Hg2Cd (space group I4/mmm), (001) surface, Hg-terminated, with Cd beneath by DFT (r2SCAN) -> work function 4.53 eV